DFT results

HLE17 run on Al₂SnO₅ (aluminum tin oxide) (Cmcm) (remark: doubtful) finished: hole conductivity effective mass (directional harmonic mean) = 2.882 mₑ
PBEsol run on Mg3ZnSn2O8 (R-3m) (remark: doubtful) finished: hole conductivity effective mass (directional harmonic mean) = 1.898 mₑ
PBEsol run on Mg4CdS5 (R3m) finished: hole conductivity effective mass (directional harmonic mean) = 0.598 mₑ, Voigt–Reuss–Hill shear modulus = 17.98 GPa, VRH-averaged elastic modulus E = 48.95 GPa, elastic tensor component C11 = 89.46 GPa, elastic tensor component C12 = 46.81 GPa
LDA run on Ca₂ZnO₃ (calcium zinc oxide) (Immm) (remark: doubtful) finished: hole conductivity effective mass (directional harmonic mean) = 1.098 mₑ